Computed values

crystal  symmetry  theory  remark  electron effective mass [m_0]
Sn3Ge2SiN8  R3m  optPBE-vdW  -  0.16
lithium indium telluride LiInTe2  P-3m1  GAM  doubtful: the gap is so narrow that the bands may be inverted  0.25
La4O4TeS  Cmmm  LDA  doubtful  0.66
lithium tantalum niobium oxide Li2TaNbO6  Imm2  r2SCAN  -  0.59
BiCaBaAsO6  R3  PBEsol  -  0.44
B5N2P2As  R3m  HSEsol  -  0.39
CuAg2AsS4  I-42m  r2SCAN  -  0.10
Bi2Ag2SeSF4  Amm2  LDA  doubtful: it relaxed to a cell whose proportions differ from the given one's by over 8%  0.41
BeSrSbH  P3m1  PBEsol+D3(BJ)  -  0.49
ScCsSeTe  R3m  r2SCAN  -  0.58
Ca3Mg2Cu2As4  P-3m1  HSE06  -  0.38
Cd4SSeTe2  P3m1  r2SCAN+D3(BJ)  -  0.10